Computed values

compound; system; functional; remark; Arrhenius activation energy of molecular desorption (400 °C) [eV]; log10 of the rate constant of molecular desorption in s⁻¹ (250 °C); log10 of the rate constant of molecular desorption in s⁻¹ (400 °C); log10 of the rate constant of molecular desorption in s⁻¹ (550 °C)
amorphous SiO2 with 4.1 OH/nm²; "MoOCl4 adsorbed on a full inhibitor layer of bis(dimethylamino)dimethylsilane (bound by SiMe2(NMe2)2 + H* → SiC4H12N* + C2H7N; 2.1 per nm²), less one molecule per cell,, simulation cell cross-section 1.45 nm²"; transition-state theory on optB88-vdW//r2SCAN+rVV10; "not checked against measurements; one patch of a glass that a learned potential made; the adsorbed precursor is ionized, so this holds only at about one per cell; the reference layer relaxed to a lower form; the slab has a lower form; with estimated vibrations"; 0.84; 8.5; 10.3; 11.4